Relaxed structures from a DFT study of S on As's site next to a vacancy of Ga in GaAs (F-43m)

They can include metastable forms and reference structures, such as a clean host or a free molecule. Learned potentials proposed many of the starting structures, and made any amorphous part.

A periodic cell (As127Ga127S), relaxed in r2SCAN:
255
Lattice="-11.3357 11.3357 11.3357 11.3357 -11.3357 11.3357 11.3357 11.3357 -11.3357" pbc="T T T"
Ga 11.335 8.508 -8.51
Ga 8.504 11.334 -8.504
As 12.752 7.089 -7.09
As 9.911 9.911 -7.086
As 7.086 12.75 -7.086
Ga 8.489 8.488 -5.665
Ga 5.668 11.332 -5.668
Ga 11.332 11.331 -5.666
As 9.917 7.083 -4.251
As 12.751 4.251 -4.25
As 7.07 9.904 -4.248
As 9.915 12.746 -4.249
As 4.255 12.752 -4.249
Ga 17.005 2.834 -2.835
Ga 8.497 5.663 -2.838
Ga 14.169 5.669 -2.832
Ga 5.645 8.476 -2.838
Ga 11.335 8.502 -2.831
Ga 2.835 11.336 -2.834
Ga 8.496 11.326 -2.831
Ga 5.676 14.169 -2.827
Ga 2.84 17.004 -2.832
As 4.22 4.241 -1.456
As 12.752 1.411 -1.412
As 15.586 4.249 -1.418
As 9.918 4.25 -1.418
As 7.08 7.08 -1.422
As 12.753 7.088 -1.413
As 4.25 9.915 -1.419
As 9.919 9.918 -1.414
As 1.42 12.754 -1.417
As 7.096 12.752 -1.406
As 4.259 15.587 -1.411
Ga 11.335 -0.009 0.007
Ga 2.831 2.835 -0.007
Ga 8.488 2.837 -0.014
Ga 14.17 2.832 0
Ga -0.008 5.675 0.016
Ga 5.644 5.663 -0.026
Ga 11.335 5.67 0.001
Ga 16.998 5.667 0.002
Ga 2.835 8.505 0.004
Ga 8.499 8.501 -0.001
Ga 0.002 11.341 0.003
Ga 5.672 11.333 0.001
Ga 2.838 14.17 0.002
Ga 0 17.004 -0.001
As 1.415 -1.403 1.401
As 12.751 -1.432 1.432
As -1.412 1.418 1.411
As 4.249 1.419 1.412
As 9.911 1.416 1.41
As 15.589 1.415 1.415
As 1.417 4.251 1.417
As 7.07 4.253 1.402
As 12.753 4.25 1.416
As -1.422 7.09 1.427
As 4.251 7.083 1.413
As 9.919 7.087 1.417
As 1.417 9.92 1.419
As 7.09 9.921 1.42
As -1.416 12.754 1.418
As 4.255 12.752 1.418
As 1.419 15.587 1.416
Ga 2.836 0 2.831
Ga 8.503 -0.003 2.832
Ga 14.171 -0.003 2.834
Ga 0.001 2.833 2.834
Ga 5.667 2.833 2.83
Ga 11.332 2.836 2.829
Ga 17.004 2.833 2.834
Ga -2.836 5.667 2.839
Ga 2.835 5.667 2.834
Ga 8.496 5.67 2.825
Ga 14.167 5.671 2.836
Ga 0.002 8.504 2.839
Ga 5.672 8.502 2.832
Ga 11.338 8.513 2.835
Ga -2.835 11.335 2.834
Ga 2.837 11.337 2.836
Ga 8.519 11.337 2.836
Ga -0.001 14.171 2.835
Ga 5.675 14.168 2.837
Ga 2.834 17.007 2.831
As 4.253 -1.419 4.249
As 7.086 1.416 4.249
As 12.752 1.417 4.248
As 9.915 4.253 4.245
As 4.253 15.587 4.249
As 9.923 -1.422 4.252
As 15.585 -1.422 4.253
As 1.417 1.414 4.251
As -1.416 4.249 4.252
As 4.255 4.253 4.251
As 15.587 4.251 4.251
As -4.253 7.084 4.252
As 1.42 7.084 4.253
As 7.096 7.095 4.251
As 12.754 7.089 4.251
As -1.416 9.919 4.252
As 4.255 9.919 4.251
As 9.949 9.947 4.259
As 1.417 12.753 4.252
As 7.096 12.755 4.253
As -1.419 15.585 4.252
Ga 5.669 -5.669 5.669
Ga 11.345 -5.681 5.739
Ga 2.834 -2.834 5.666
Ga 8.502 -2.834 5.668
Ga 14.167 -2.84 5.669
Ga 5.668 0 5.667
Ga 11.337 0.001 5.668
Ga -2.832 2.831 5.669
Ga 2.835 2.834 5.669
Ga 8.503 2.835 5.665
Ga 14.171 2.835 5.669
Ga -5.667 5.668 5.671
Ga 0.001 5.668 5.668
Ga 5.675 5.674 5.667
Ga 11.338 5.671 5.663
Ga -2.839 8.505 5.666
Ga 2.838 8.503 5.668
Ga 8.523 8.521 5.666
Ga -0.001 11.336 5.67
Ga 5.675 11.338 5.666
Ga -2.845 14.162 5.661
Ga 2.834 14.17 5.669
Ga -0.001 17.004 5.664
As 7.087 -7.085 7.085
S 12.707 -7.029 7.14
As 4.25 -4.252 7.083
As 15.555 -4.289 7.076
As 9.912 -4.243 7.105
As 1.417 -1.418 7.085
As 7.085 -1.417 7.086
As 12.753 -1.417 7.085
As 4.251 1.417 7.085
As 9.919 1.418 7.083
As -4.248 4.248 7.086
As 1.418 4.251 7.087
As 7.087 4.252 7.083
As 12.753 4.252 7.085
As -7.085 7.085 7.084
As -1.419 7.086 7.086
As 4.259 7.091 7.086
As 9.923 7.088 7.083
As -4.258 9.924 7.082
As 1.419 9.917 7.086
As 7.105 9.936 7.086
As -1.419 12.753 7.084
As 4.253 12.75 7.086
As -4.256 15.582 7.082
Ga -5.718 14.149 8.437
Ga 11.346 -8.432 8.489
Ga 8.487 -5.66 8.51
Ga 14.096 -5.673 8.497
Ga 5.662 -2.832 8.502
Ga 11.327 -2.818 8.51
Ga 2.832 0.001 8.505
Ga 8.499 0.005 8.501
Ga 0.002 2.828 8.505
Ga 5.668 2.837 8.502
Ga 11.336 2.834 8.502
Ga -2.832 5.666 8.504
Ga 2.84 5.669 8.503
Ga 8.504 5.67 8.501
Ga -5.67 8.506 8.499
Ga 0 8.5 8.503
Ga 5.68 8.511 8.501
Ga 11.344 8.51 8.491
Ga -2.842 11.337 8.498
Ga 2.834 11.332 8.505
Ga 8.537 11.363 8.489
Ga -0.001 14.166 8.503
As 9.913 -7.065 9.926
As 7.076 -4.246 9.924
As 12.732 -4.239 9.931
As 4.249 -1.417 9.918
As 9.913 -1.407 9.925
As 1.418 1.417 9.924
As 7.083 1.417 9.919
As -1.413 4.248 9.922
As 4.251 4.25 9.92
As 9.917 4.252 9.921
As -4.248 7.085 9.921
As 1.418 7.08 9.922
As 7.087 7.087 9.92
As 12.753 7.087 9.915
As -7.088 9.936 9.9
As -1.419 9.918 9.92
As 4.254 9.913 9.925
As 9.926 9.925 9.911
As -4.273 12.757 9.898
As 7.094 12.754 9.912
Ga 8.502 -8.502 11.336
Ga 2.833 -2.825 11.345
Ga 8.498 -2.831 11.339
Ga 0.003 0 11.348
Ga 5.664 0.001 11.338
Ga 2.842 2.829 11.348
Ga 8.497 2.831 11.34
Ga -5.656 5.666 11.345
Ga 0.008 5.657 11.345
Ga 5.666 5.665 11.34
Ga -8.503 8.512 11.323
Ga -2.831 8.499 11.34
Ga 2.832 8.49 11.346
Ga 8.505 8.506 11.332
Ga -5.671 11.338 11.326
Ga 5.673 11.335 11.332
Ga -2.812 2.831 11.356
As -7.082 7.091 12.747
As -4.251 9.919 12.75
As 7.085 -7.084 12.752
As 4.25 -4.252 12.753
As 1.424 -1.405 12.765
As 7.084 -1.418 12.753
As -1.386 1.424 12.782
As 4.25 1.4 12.757
As 1.419 4.237 12.765
As 7.077 4.248 12.758
As -4.231 4.251 12.77
As -1.409 7.077 12.759
As 4.248 7.067 12.769
As 9.916 7.085 12.752
As 7.085 9.915 12.753
Ga 5.664 -2.832 14.171
Ga 2.788 0.053 14.224
Ga 0.098 2.773 14.246
Ga 5.637 2.834 14.19
Ga 2.857 5.604 14.208
Ga -2.799 5.656 14.197
Ga 8.494 5.664 14.172
Ga -5.663 8.499 14.169
Ga 0.007 8.474 14.194
Ga 5.665 8.493 14.172
As 4.251 -1.414 15.571
As 7.083 1.407 15.579
As 4.192 4.145 15.643
As -1.364 4.229 15.614
As 1.43 7.043 15.616
As -4.242 7.079 15.588
As 7.064 7.065 15.59
As 1.627 1.562 15.734
Ga 0.098 0.074 16.942
Ga 2.842 -2.822 16.999
Ga 5.635 0.02 17.007
Ga -2.821 2.837 17.008
Ga 5.622 5.606 16.986
As 4.184 1.479 18.306
As 1.419 -1.405 18.407
As -1.364 1.444 18.398
Ga 2.859 0.04 19.771
As 1.431 1.446 21.211
Ga 0.008 0.024 22.643

A periodic cell (As127Ga127S, net moment 2 μB), relaxed in HSE06:
255
Lattice="-11.3671 11.3671 11.3671 11.3671 -11.3671 11.3671 11.3671 11.3671 -11.3671" pbc="T T T"
As 9.936 9.936 -7.105
As 7.104 12.784 -7.105
Ga 8.508 8.508 -5.682
Ga 5.682 11.362 -5.683
Ga 11.361 11.361 -5.684
Ga 8.525 14.205 -5.682
As 12.786 4.263 -4.263
As 9.944 7.102 -4.263
As 15.628 7.103 -4.266
As 7.089 9.93 -4.259
As 12.786 9.945 -4.264
As 4.267 12.788 -4.26
As 9.941 12.781 -4.261
Ga 17.051 2.841 -2.842
Ga 8.52 5.679 -2.846
Ga 14.207 5.684 -2.841
Ga 5.66 8.498 -2.845
Ga 11.365 8.526 -2.84
Ga 2.843 11.368 -2.842
Ga 8.518 11.357 -2.839
Ga 5.691 14.208 -2.834
Ga 2.846 17.051 -2.84
As 4.227 4.255 -1.461
As 9.943 4.262 -1.423
As 15.628 4.26 -1.422
As 7.099 7.1 -1.425
As 12.787 7.107 -1.418
As 4.263 9.943 -1.422
As 9.946 9.946 -1.416
As 1.423 12.79 -1.421
As 7.116 12.788 -1.408
As 4.27 15.631 -1.415
Ga 2.838 2.844 -0.005
Ga 8.508 2.843 -0.018
Ga 14.207 2.838 0
Ga 19.89 2.841 0.003
Ga -0.01 5.693 0.019
Ga 5.659 5.678 -0.027
Ga 11.365 5.685 0
Ga 17.045 5.681 0.002
Ga 2.844 8.53 0.005
Ga 8.522 8.525 0
Ga 0.002 11.373 0.002
Ga 5.688 11.365 0.001
Ga 2.845 14.209 0.001
Ga -0.001 17.052 0
As 1.417 -1.406 1.404
As 12.785 -1.437 1.436
As -1.419 1.421 1.417
As 4.26 1.422 1.416
As 9.935 1.42 1.411
As 15.63 1.417 1.42
As 1.42 4.263 1.422
As 7.088 4.266 1.404
As 12.786 4.261 1.419
As -1.428 7.111 1.433
As 4.263 7.103 1.418
As 9.946 7.108 1.421
As 15.627 7.101 1.42
As 1.42 9.949 1.424
As 7.112 9.95 1.425
As -1.419 12.79 1.421
As 4.267 12.788 1.422
As 1.422 15.631 1.42
Ga 2.841 0 2.837
Ga 8.525 -0.003 2.838
Ga 14.208 -0.005 2.842
Ga 19.892 -0.003 2.839
Ga 0 2.841 2.843
Ga 5.682 2.842 2.837
Ga 11.36 2.841 2.835
Ga 17.049 2.839 2.843
Ga -2.845 5.681 2.848
Ga 2.843 5.684 2.842
Ga 8.518 5.686 2.832
Ga 14.205 5.683 2.843
Ga 0.002 8.528 2.848
Ga 5.688 8.526 2.84
Ga 11.37 8.535 2.844
Ga -2.838 11.364 2.839
Ga 2.845 11.369 2.844
Ga 8.543 11.371 2.847
Ga 0 14.211 2.842
Ga 5.69 14.208 2.844
Ga 2.842 17.055 2.837
Ga -0.002 19.899 2.832
As 4.263 -1.422 4.259
As 9.949 -1.425 4.263
As 15.627 -1.426 4.265
As 1.419 1.417 4.263
As 7.104 1.42 4.259
As 12.786 1.421 4.259
As -1.421 4.26 4.265
As 4.266 4.265 4.263
As 9.941 4.264 4.255
As 15.629 4.262 4.263
As -4.264 7.102 4.265
As 1.424 7.104 4.265
As 7.116 7.117 4.263
As 12.788 7.106 4.262
As -1.419 9.946 4.265
As 4.267 9.947 4.263
As 9.98 9.978 4.272
As 1.421 12.789 4.264
As 7.113 12.79 4.266
As -1.423 15.629 4.263
As 4.264 15.631 4.26
As 1.419 18.476 4.256
Ga 5.684 -5.684 5.683
Ga 2.84 -2.842 5.68
Ga 8.522 -2.839 5.682
Ga 14.205 -2.846 5.686
Ga 5.682 0.001 5.681
Ga 11.367 0.001 5.682
Ga 2.842 2.843 5.684
Ga 8.525 2.843 5.68
Ga 14.209 2.842 5.684
Ga -5.684 5.683 5.686
Ga 0 5.683 5.685
Ga 5.691 5.691 5.683
Ga 11.366 5.685 5.679
Ga -2.846 8.528 5.683
Ga 2.845 8.526 5.684
Ga 8.547 8.545 5.683
Ga 0 11.368 5.686
Ga 5.69 11.369 5.684
Ga -2.848 14.201 5.676
Ga 2.842 14.21 5.684
Ga -0.002 17.052 5.68
Ga 11.37 -5.687 5.761
As 7.105 -7.104 7.105
As 15.594 -4.302 7.097
As 9.933 -4.249 7.129
As 7.103 -1.42 7.104
As 12.787 -1.42 7.106
As 4.262 1.421 7.104
As 9.946 1.423 7.102
As -4.261 4.261 7.106
As 1.421 4.262 7.106
As 7.106 4.264 7.102
As 12.788 4.264 7.104
As -7.105 7.104 7.105
As -1.423 7.105 7.106
As 4.27 7.11 7.106
As 9.949 7.106 7.104
As 1.422 9.945 7.106
As -4.27 9.951 7.1
As 7.123 9.963 7.107
As -1.423 12.788 7.104
As 4.263 12.785 7.106
As -4.266 15.625 7.099
S 12.726 -7.035 7.173
Ga 11.372 -8.448 8.519
Ga 8.507 -5.675 8.535
Ga 14.13 -5.684 8.524
Ga 5.677 -2.84 8.523
Ga 11.357 -2.823 8.535
Ga 2.838 0.001 8.525
Ga 8.522 0.006 8.523
Ga -0.001 2.837 8.527
Ga 5.683 2.844 8.524
Ga 11.367 2.843 8.525
Ga -2.842 5.683 8.527
Ga 2.846 5.686 8.525
Ga 8.525 5.685 8.525
Ga -5.686 8.531 8.522
Ga -0.001 8.525 8.527
Ga 5.695 8.534 8.526
Ga 11.373 8.53 8.518
Ga -2.851 11.369 8.521
Ga 2.842 11.362 8.53
Ga 8.557 11.393 8.517
Ga -5.735 14.196 8.457
Ga -0.002 14.205 8.526
As 4.26 -1.421 9.943
As 1.421 1.421 9.949
As 7.103 1.423 9.944
As -1.418 4.262 9.948
As 4.262 4.263 9.946
As 9.945 4.264 9.947
As -4.262 7.107 9.947
As 1.421 7.102 9.948
As 7.105 7.105 9.949
As 12.788 7.106 9.944
As -1.426 9.946 9.946
As -7.111 9.969 9.922
As 9.952 9.951 9.94
As -4.292 12.794 9.918
As 7.111 12.788 9.942
As 9.935 -7.081 9.959
As 7.093 -4.256 9.953
As 12.764 -4.247 9.962
As 9.939 -1.409 9.953
As 4.263 9.938 9.954
As 1.419 12.781 9.951
Ga 2.842 -2.836 11.373
Ga 8.522 -2.839 11.371
Ga 0.004 0.002 11.377
Ga 5.684 -0.003 11.363
Ga -2.82 2.841 11.388
Ga 2.85 2.835 11.373
Ga 8.522 2.841 11.369
Ga -5.672 5.684 11.376
Ga 0.005 5.677 11.372
Ga 5.681 5.68 11.372
Ga -8.526 8.539 11.352
Ga -2.84 8.523 11.371
Ga 2.841 8.51 11.38
Ga 8.527 8.53 11.365
Ga -5.689 11.371 11.355
Ga -0.003 11.357 11.374
Ga 5.687 11.364 11.366
As 7.103 -7.105 12.789
As 1.427 -1.412 12.797
As 7.104 -1.422 12.787
As -1.386 1.43 12.821
As 4.267 1.405 12.782
As -4.244 4.264 12.805
As 1.423 4.254 12.791
As 7.098 4.259 12.793
As -7.104 7.113 12.78
As -1.415 7.098 12.793
As 4.257 7.081 12.811
As 9.942 7.104 12.788
As -4.266 9.948 12.782
As 7.101 9.941 12.79
Ga 5.684 -2.847 14.206
Ga 2.826 0.031 14.242
Ga 5.666 2.831 14.218
Ga 2.853 5.621 14.248
Ga -2.81 5.674 14.235
Ga 8.517 5.68 14.211
Ga -5.68 8.524 14.206
Ga 0.005 8.498 14.233
Ga 5.679 8.513 14.212
Ga 0.088 2.811 14.274
As 4.268 -1.428 15.615
As 7.109 1.409 15.62
As -4.257 7.1 15.63
As 7.076 7.077 15.636
As 1.602 1.526 15.736
As 4.205 4.143 15.675
As -1.373 4.249 15.663
As 1.43 7.064 15.663
Ga 2.849 -2.836 17.045
Ga 5.662 0.011 17.043
Ga 0.088 0.065 17.02
Ga 5.633 5.617 17.039
Ga -2.833 2.846 17.054
As 4.199 1.471 18.347
As 1.423 -1.418 18.463
As -1.374 1.454 18.458
Ga 2.854 0.04 19.828
As 1.43 1.455 21.272
Ga 0.005 0.025 22.706

A periodic cell (As127Ga127S), relaxed in HSE06:
255
Lattice="-11.3671 11.3671 11.3671 11.3671 -11.3671 11.3671 11.3671 11.3671 -11.3671" pbc="T T T"
As 12.784 7.109 -7.11
As 9.938 9.941 -7.105
Ga 11.364 5.685 -5.686
Ga 8.514 8.518 -5.68
Ga 14.206 8.525 -5.685
Ga 5.68 11.365 -5.682
Ga 11.362 11.364 -5.682
Ga 8.524 14.205 -5.681
Ga 5.682 17.048 -5.681
As 12.785 4.263 -4.262
As 9.944 7.104 -4.262
As 15.626 7.103 -4.265
As 7.087 9.932 -4.259
As 12.785 9.945 -4.263
As 4.265 12.789 -4.259
As 9.94 12.781 -4.26
As 7.104 15.627 -4.261
Ga 11.364 2.839 -2.84
Ga 17.05 2.842 -2.843
Ga 8.524 5.683 -2.842
Ga 14.205 5.686 -2.84
Ga 5.659 8.504 -2.842
Ga 11.365 8.527 -2.838
Ga 2.841 11.368 -2.842
Ga 8.517 11.358 -2.837
Ga 5.69 14.207 -2.833
Ga 2.844 17.049 -2.838
As 4.222 4.261 -1.453
As 12.784 1.415 -1.417
As 9.944 4.263 -1.421
As 15.626 4.26 -1.423
As 7.098 7.101 -1.424
As 12.787 7.108 -1.417
As 4.26 9.945 -1.42
As 9.944 9.947 -1.417
As 1.422 12.79 -1.421
As 7.115 12.789 -1.407
As 4.268 15.63 -1.414
Ga 2.836 2.84 -0.003
Ga 8.513 2.845 -0.009
Ga 14.206 2.84 0
Ga 19.889 2.841 0
Ga -0.012 5.691 0.018
Ga 5.659 5.683 -0.022
Ga 11.365 5.687 0.002
Ga 17.042 5.681 0.001
Ga 2.842 8.531 0.006
Ga 8.521 8.526 0
Ga 0.001 11.372 0.001
Ga 5.688 11.366 0.002
Ga 2.844 14.209 0.002
As 1.415 -1.407 1.406
As 12.782 -1.436 1.434
As 4.258 1.422 1.418
As 9.937 1.42 1.415
As 15.629 1.418 1.418
As 1.418 4.263 1.422
As 7.087 4.266 1.407
As 12.785 4.262 1.42
As 18.468 4.263 1.421
As -1.43 7.11 1.432
As 4.26 7.105 1.42
As 9.944 7.108 1.422
As 15.624 7.101 1.419
As 1.419 9.949 1.424
As 7.109 9.95 1.425
As -1.421 12.789 1.42
As 4.266 12.788 1.423
As 1.42 15.631 1.42
Ga 2.839 -0.002 2.84
Ga 8.522 -0.002 2.84
Ga 14.206 -0.002 2.84
Ga 19.89 -0.002 2.84
Ga -0.002 2.84 2.843
Ga 5.68 2.843 2.839
Ga 11.361 2.844 2.838
Ga 17.047 2.84 2.842
Ga -2.847 5.681 2.847
Ga 2.841 5.683 2.843
Ga 8.516 5.688 2.833
Ga 14.203 5.686 2.844
Ga 0.001 8.526 2.847
Ga 5.687 8.527 2.841
Ga 11.365 8.539 2.842
Ga 2.844 11.369 2.844
Ga 8.544 11.368 2.844
Ga -0.001 14.21 2.841
Ga 5.691 14.207 2.846
Ga 2.84 17.052 2.84
Ga -0.004 19.899 2.833
As 4.262 -1.424 4.26
As 9.945 -1.424 4.264
As 15.625 -1.423 4.264
As 1.418 1.418 4.263
As 7.102 1.421 4.26
As 12.785 1.421 4.26
As 18.469 1.418 4.262
As -1.423 4.26 4.265
As 4.264 4.266 4.263
As 9.939 4.265 4.256
As 15.627 4.262 4.262
As 1.422 7.104 4.265
As 7.115 7.117 4.264
As 12.786 7.11 4.262
As -1.421 9.945 4.264
As 4.266 9.948 4.263
As 9.98 9.981 4.274
As 1.42 12.789 4.264
As 7.115 12.79 4.265
As -1.424 15.629 4.263
As 4.263 15.63 4.261
Ga 5.683 -5.685 5.684
Ga 8.521 -2.841 5.683
Ga 14.203 -2.844 5.682
Ga 5.68 0 5.682
Ga 11.365 0.001 5.682
Ga 2.841 2.843 5.684
Ga 8.523 2.844 5.68
Ga 14.208 2.842 5.685
Ga -0.001 5.682 5.684
Ga 5.69 5.692 5.681
Ga 11.366 5.687 5.678
Ga -2.844 8.521 5.68
Ga 2.844 8.527 5.684
Ga 8.548 8.549 5.678
Ga -0.001 11.367 5.685
Ga 5.691 11.371 5.682
Ga -2.848 14.202 5.676
Ga 2.841 14.21 5.685
Ga 11.367 -5.699 5.758
As 7.104 -7.105 7.104
As 9.935 -4.253 7.126
As 15.589 -4.295 7.103
As 7.101 -1.421 7.105
As 12.785 -1.42 7.105
As 4.26 1.42 7.104
As 9.944 1.423 7.102
As 1.419 4.262 7.106
As 7.103 4.264 7.102
As 12.786 4.264 7.104
As -1.423 7.103 7.107
As 4.268 7.111 7.105
As 9.945 7.106 7.102
As 15.627 7.102 7.105
As -4.268 9.944 7.103
As 1.42 9.945 7.106
As 7.123 9.964 7.104
As 12.776 9.952 7.084
As -1.425 12.788 7.104
As 4.263 12.786 7.104
As -4.262 15.628 7.103
S 12.734 -7.037 7.171
Ga 11.367 -8.452 8.509
Ga 8.507 -5.676 8.533
Ga 14.124 -5.682 8.527
Ga 5.675 -2.84 8.524
Ga 11.355 -2.824 8.533
Ga 2.836 0.002 8.528
Ga 8.519 0.005 8.523
Ga -0.001 2.836 8.529
Ga 5.681 2.844 8.523
Ga 11.366 2.842 8.524
Ga -2.843 5.68 8.528
Ga 2.844 5.687 8.524
Ga 8.524 5.686 8.522
Ga -5.689 8.524 8.523
Ga -0.002 8.524 8.527
Ga 5.694 8.536 8.522
Ga 11.37 8.531 8.514
Ga -2.85 11.368 8.521
Ga 2.84 11.366 8.527
Ga 8.56 11.396 8.51
Ga -5.714 14.216 8.49
As 4.257 -1.423 9.943
As 7.099 1.421 9.944
As -1.421 4.26 9.949
As 4.26 4.263 9.944
As 9.944 4.265 9.944
As -4.263 7.104 9.949
As 1.418 7.1 9.949
As 7.104 7.107 9.946
As 12.785 7.107 9.942
As -1.427 9.945 9.947
As 4.263 9.943 9.949
As -7.111 9.956 9.934
As 9.95 9.951 9.938
As -4.283 12.79 9.931
As 7.112 12.789 9.939
As 9.936 -7.083 9.955
As 7.092 -4.257 9.952
As 12.761 -4.245 9.963
As 9.937 -1.41 9.952
As 1.419 1.42 9.952
Ga 2.836 -2.832 11.378
Ga 8.519 -2.84 11.369
Ga -0.002 0 11.382
Ga 5.677 -0.003 11.364
Ga -2.818 2.836 11.392
Ga 2.848 2.84 11.374
Ga 8.524 2.838 11.363
Ga -5.673 5.68 11.378
Ga 0.003 5.671 11.374
Ga 5.678 5.681 11.366
Ga 11.365 5.685 11.366
Ga -8.53 8.529 11.361
Ga -2.841 8.521 11.372
Ga 2.837 8.519 11.371
Ga 8.526 8.53 11.363
Ga -5.691 11.368 11.361
Ga -0.004 11.358 11.373
Ga 5.687 11.367 11.363
As 9.946 -9.945 12.784
As 1.426 -1.408 12.801
As 7.1 -1.423 12.786
As -1.386 1.432 12.824
As 4.249 1.394 12.784
As 1.409 4.241 12.795
As -4.244 4.262 12.806
As 7.1 4.261 12.786
As -7.104 7.107 12.785
As -1.417 7.096 12.793
As 4.257 7.093 12.798
As 9.94 7.105 12.787
As -4.266 9.946 12.784
As 7.101 9.943 12.788
Ga 5.677 -2.846 14.206
Ga 8.529 -0.007 14.202
Ga 5.675 2.806 14.189
Ga 2.825 5.649 14.214
Ga -2.807 5.668 14.238
Ga 8.518 5.679 14.21
Ga -5.681 8.521 14.209
Ga -0.001 8.5 14.231
Ga 5.676 8.52 14.21
Ga 2.778 0.059 14.269
Ga 0.109 2.766 14.302
As 7.099 -4.265 15.63
As 4.25 -1.426 15.603
As 7.109 1.409 15.619
As 4.275 4.235 15.601
As -4.255 7.097 15.631
As 7.086 7.091 15.632
As -1.368 4.237 15.656
As 1.422 7.067 15.664
As 1.664 1.59 15.802
Ga 2.847 -2.835 17.049
Ga 5.673 -0.019 17.016
Ga 0.108 0.09 16.974
Ga -2.83 2.846 17.055
Ga 5.656 5.652 17.059
As -1.368 1.447 18.446
As 4.268 1.396 18.436
Ga 2.826 0.006 19.855
As 1.422 1.455 21.275
Ga 0 0.022 22.709
